GaSb₃N₃As (P3m1, No. 156) by SCAN -> volume 19.6 Å³ per atom
MoTa₂AsP₂ (Amm2, No. 38) by PBEsol+DMFT -> calculated band gap 0.00 eV
HgNa₂Br₄ (Cmmm, No. 65) by DFT (PBEsol) -> bulk modulus 14 GPa
ZrTiRuN3 (P312) by hybrid DFT (HSE06) -> calculated band gap 0.00 eV
ZnAg₂Au (I4/mmm, No. 139), on the lattice of AuCu2Zn by HSEsol -> density of states within about 0.2 eV of the Fermi level 0.209 states/eV per atom, mean Fermi velocity 15.53 10⁵ m/s
InCuNi₂ (I4/mmm, No. 139) by SevenNet-0 (machine-learned potential) -> elastic constant C44 56.78 GPa, Poisson's ratio (Hill average) 0.396, longitudinal speed of sound in a polycrystal 4.656 km/s, transverse speed of sound in a polycrystal 1.932 km/s, elastic Debye temperature 275.1 K
Sc₂ZnSSe₃ (P1, No. 1) by DFT (PBEsol) -> static dielectric constant 10.0
Cu₆AlRh (P4/mmm, No. 123) by MS2 (remark: doubtful: it includes the strain energy of another functional's geometry) -> formation energy -0.09 eV per atom
chalcopyrite magnesium silicon phosphide, -2% uniaxial strain along [110] by SevenNet-0 (machine-learned potential) -> energy relative to the unstrained cell 1.824 meV/atom, uniaxial stress, positive in tension -1.348 GPa
Rh₉Ta₂Zr (P3̄m1, No. 164) by optB86b-vdW -> density of states within about 0.4 eV of the Fermi level 0.702 states/eV per atom
Mg₂BaO₃ (P3̄m1, No. 164) by SevenNet-l3i5 (machine-learned potential) -> lowest optical phonon at the zone centre (negative if imaginary) 95.11 cm⁻¹
Ag3TaS3Se (R3m) by DFT (PBEsol) -> elastic Debye temperature 178.3 K